Computed values

Cu₃ReCl₂F₆ [C2/m] by r2SCAN+rVV10 → EFG tensor eigenvalue Vzz for Re -13.5 ×10²¹ V/m², η of the EFG at Re 0.72, Re NQCC (absolute value) 634 MHz, Re NQR frequency ν_NQR (highest line) 176 MHz, EFG tensor eigenvalue Vzz for Cl -9.39 ×10²¹ V/m², η of the EFG at Cl 0.52
Y₈As₄PS₃ [R-3m] by r²SCAN → EFG tensor eigenvalue Vzz for P -0.76 ×10²¹ V/m², η of the EFG at P 0.00, EFG tensor eigenvalue Vzz for S 0.93 ×10²¹ V/m², η of the EFG at S 0.95, S NQCC (absolute value) 1.56 MHz, S NQR frequency ν_NQR (highest line) 0.892 MHz
Ba4Mg3Al [P4/mmm] by r²SCAN → EFG tensor eigenvalue Vzz for Al -0.71 ×10²¹ V/m², η of the EFG at Al 0.00, Al NQCC (absolute value) 2.52 MHz, Al NQR frequency ν_NQR (highest line) 0.757 MHz
YIr₂PdB [P4/mmm] by r²SCAN → EFG tensor eigenvalue Vzz for B 0.90 ×10²¹ V/m², η of the EFG at B 0.00, B NQCC (absolute value) 0.880 MHz, B NQR frequency ν_NQR (highest line) 0.440 MHz
LaAg2TeO6 [P21/c] by r²SCAN → EFG tensor eigenvalue Vzz for Te 6.01 ×10²¹ V/m², η of the EFG at Te 0.41
V2FeAl [I4/mmm] by r²SCAN → EFG tensor eigenvalue Vzz for Fe -0.90 ×10²¹ V/m², η of the EFG at Fe 0.00, EFG tensor eigenvalue Vzz for Al 0.58 ×10²¹ V/m², η of the EFG at Al 0.00, Al NQCC (absolute value) 2.06 MHz, Al NQR frequency ν_NQR (highest line) 0.617 MHz
RhPd₂Cu [R3m] by r²SCAN → EFG tensor eigenvalue Vzz for Rh -0.61 ×10²¹ V/m², η of the EFG at Rh 0.00, EFG tensor eigenvalue Vzz for Cu -1.30 ×10²¹ V/m², η of the EFG at Cu 0.00, Cu NQCC (absolute value) 6.93 MHz, Cu NQR frequency ν_NQR (highest line) 3.47 MHz
Ta₃VMn₄ [P4/mmm] by r²SCAN → EFG tensor eigenvalue Vzz for V -0.47 ×10²¹ V/m², η of the EFG at V 0.00, V NQCC (absolute value) 0.588 MHz, V NQR frequency ν_NQR (highest line) 0.126 MHz
Sr₂MgIr₂ [Immm] by r²SCAN → EFG tensor eigenvalue Vzz for Sr -7.79 ×10²¹ V/m², η of the EFG at Sr 0.92, Sr NQCC (absolute value) 57.5 MHz, Sr NQR frequency ν_NQR (highest line) 8.88 MHz, EFG tensor eigenvalue Vzz for Mg -3.01 ×10²¹ V/m², η of the EFG at Mg 0.95
Ir₂PdZn₄ [I4/mmm] by r²SCAN → EFG tensor eigenvalue Vzz for Pd 7.01 ×10²¹ V/m², η of the EFG at Pd 0.00, Pd NQCC (absolute value) 112 MHz, Pd NQR frequency ν_NQR (highest line) 33.5 MHz, EFG tensor eigenvalue Vzz for Zn 8.98 ×10²¹ V/m², η of the EFG at Zn 0.46
K₃Sc₂SbTe₆ [C2/m] by r2SCAN+rVV10 → EFG tensor eigenvalue Vzz for Sc 0.24 ×10²¹ V/m², η of the EFG at Sc 0.23, Sc NQCC (absolute value) 1.29 MHz, Sc NQR frequency ν_NQR (highest line) 0.275 MHz, EFG tensor eigenvalue Vzz for Sb -3.20 ×10²¹ V/m², η of the EFG at Sb 0.02
Cs₂Cd₂AsP [P4mm] by r2SCAN+rVV10 → EFG tensor eigenvalue Vzz for Cd -0.86 ×10²¹ V/m², η of the EFG at Cd 0.63, EFG tensor eigenvalue Vzz for As 1.37 ×10²¹ V/m², η of the EFG at As 0.00, As NQCC (absolute value) 10.3 MHz, As NQR frequency ν_NQR (highest line) 5.16 MHz
Rb₃InBr₄ [I4/mmm] by r2SCAN+rVV10 → EFG tensor eigenvalue Vzz for In -0.81 ×10²¹ V/m², η of the EFG at In 0.00, In NQCC (absolute value) 15.1 MHz, In NQR frequency ν_NQR (highest line) 2.52 MHz
CdZn₂Te₃ [Cc] by r2SCAN+rVV10 → EFG tensor eigenvalue Vzz for Cd 0.90 ×10²¹ V/m², η of the EFG at Cd 0.48
BaYAgSeS₂ [Cmcm] by r2SCAN+rVV10 → EFG tensor eigenvalue Vzz for Ag 4.00 ×10²¹ V/m², η of the EFG at Ag 0.86, EFG tensor eigenvalue Vzz for Ba 1.61 ×10²¹ V/m², η of the EFG at Ba 0.09, Ba NQCC (absolute value) 9.19 MHz, Ba NQR frequency ν_NQR (highest line) 4.60 MHz
CsRb₃Cd₂Pb₂ [Pm] by r²SCAN → EFG tensor eigenvalue Vzz for Cs -4.15 ×10²¹ V/m², η of the EFG at Cs 0.20, Cs NQCC (absolute value) 0.344 MHz, Cs NQR frequency ν_NQR (highest line) 0.073 MHz, EFG tensor eigenvalue Vzz for Cd -22.5 ×10²¹ V/m², η of the EFG at Cd 0.27
CsHgTe [Immm] by r2SCAN+rVV10 → EFG tensor eigenvalue Vzz for Cs -3.61 ×10²¹ V/m², η of the EFG at Cs 0.55, Cs NQCC (absolute value) 0.300 MHz, Cs NQR frequency ν_NQR (highest line) 0.062 MHz, EFG tensor eigenvalue Vzz for Te 28.4 ×10²¹ V/m², η of the EFG at Te 0.88
YRu₄Si₂ [P4₂/mnm] by r²SCAN → EFG tensor eigenvalue Vzz for Y -3.13 ×10²¹ V/m², η of the EFG at Y 0.53, EFG tensor eigenvalue Vzz for Ru 3.14 ×10²¹ V/m², η of the EFG at Ru 0.48, Ru NQCC (absolute value) 34.9 MHz, Ru NQR frequency ν_NQR (highest line) 10.1 MHz
CrFe₃Al₂ [Cmmm] by r²SCAN → EFG tensor eigenvalue Vzz for Cr -0.83 ×10²¹ V/m², η of the EFG at Cr 0.55, Cr NQCC (absolute value) 3.00 MHz, Cr NQR frequency ν_NQR (highest line) 1.57 MHz
FeRhF₆ [P-31c] by r2SCAN+U → EFG tensor eigenvalue Vzz for Fe -1.65 ×10²¹ V/m², η of the EFG at Fe 0.00, EFG tensor eigenvalue Vzz for Rh 0.196 ×10²¹ V/m², η of the EFG at Rh 0.00, EFG tensor eigenvalue Vzz for F 16.4 ×10²¹ V/m², η of the EFG at F 0.31
CsYSiO₄ [P2₁/m] by r²SCAN → EFG tensor eigenvalue Vzz for Cs 10.1 ×10²¹ V/m², η of the EFG at Cs 0.90, Cs NQCC (absolute value) 0.839 MHz, Cs NQR frequency ν_NQR (highest line) 0.164 MHz, EFG tensor eigenvalue Vzz for Y 7.01 ×10²¹ V/m², η of the EFG at Y 0.57
PbCe₂Br₈ [C2/m] by r2SCAN+rVV10 → EFG tensor eigenvalue Vzz for Pb 17.0 ×10²¹ V/m², η of the EFG at Pb 0.01
cesium europium tribromide [Pnma] by r2SCAN+rVV10 → EFG tensor eigenvalue Vzz for Cs 2.50 ×10²¹ V/m², η of the EFG at Cs 0.56, Cs NQCC (absolute value) 0.207 MHz, Cs NQR frequency ν_NQR (highest line) 0.043 MHz, EFG tensor eigenvalue Vzz for Eu -1.18 ×10²¹ V/m², η of the EFG at Eu 0.83
LaY₂Cu₄Ga₂ [C2/m] by r²SCAN → EFG tensor eigenvalue Vzz for Ga 2.42 ×10²¹ V/m², η of the EFG at Ga 0.24, Ga NQCC (absolute value) 10.0 MHz, Ga NQR frequency ν_NQR (highest line) 5.06 MHz
Ba₃Cu₂Sn₇ [Cmmm] by r²SCAN → EFG tensor eigenvalue Vzz for Cu 0.79 ×10²¹ V/m², η of the EFG at Cu 0.84, Cu NQCC (absolute value) 4.19 MHz, Cu NQR frequency ν_NQR (highest line) 2.33 MHz
Mn₁₂Rh₄N [P2/m] by r²SCAN → EFG tensor eigenvalue Vzz for N 0.36 ×10²¹ V/m², η of the EFG at N 0.94, N NQCC (absolute value) 0.177 MHz, N NQR frequency ν_NQR (highest line) 0.174 MHz
Ba₂CuScO₄ [P4/mmm] by r²SCAN → EFG tensor eigenvalue Vzz for Ba 13.1 ×10²¹ V/m², η of the EFG at Ba 0.00, Ba NQCC (absolute value) 74.7 MHz, Ba NQR frequency ν_NQR (highest line) 37.4 MHz, EFG tensor eigenvalue Vzz for Cu -10.2 ×10²¹ V/m², η of the EFG at Cu 0.00
Nb₄AlGeC₂ [P-6m2] by r²SCAN → EFG tensor eigenvalue Vzz for Al -4.22 ×10²¹ V/m², η of the EFG at Al 0.00, Al NQCC (absolute value) 15.0 MHz, Al NQR frequency ν_NQR (highest line) 4.49 MHz, EFG tensor eigenvalue Vzz for Ge -15.1 ×10²¹ V/m², η of the EFG at Ge 0.00
CuHf₂S₄ [Fd-3m] by r²SCAN → EFG tensor eigenvalue Vzz for Cu 0.00 ×10²¹ V/m², EFG tensor eigenvalue Vzz for Hf 4.08 ×10²¹ V/m², η of the EFG at Hf 0.00, Hf NQCC (absolute value) 333 MHz, Hf NQR frequency ν_NQR (highest line) 71.3 MHz, EFG tensor eigenvalue Vzz for S 2.43 ×10²¹ V/m²
AcOAt [P4/nmm] by r2SCAN+rVV10 → EFG tensor eigenvalue Vzz for Ac 25.7 ×10²¹ V/m², η of the EFG at Ac 0.00, EFG tensor eigenvalue Vzz for O 0.30 ×10²¹ V/m², η of the EFG at O 0.00, O NQCC (absolute value) 0.186 MHz, O NQR frequency ν_NQR (highest line) 0.056 MHz
CrRh₂Ir [Ama2] by r²SCAN → EFG tensor eigenvalue Vzz for Cr 0.66 ×10²¹ V/m², η of the EFG at Cr 0.44, Cr NQCC (absolute value) 2.38 MHz, Cr NQR frequency ν_NQR (highest line) 1.23 MHz
YSc₂Zr [Amm2] by r²SCAN → EFG tensor eigenvalue Vzz for Y 2.96 ×10²¹ V/m², η of the EFG at Y 0.17, EFG tensor eigenvalue Vzz for Zr 4.64 ×10²¹ V/m², η of the EFG at Zr 0.95, Zr NQCC (absolute value) 19.8 MHz, Zr NQR frequency ν_NQR (highest line) 5.27 MHz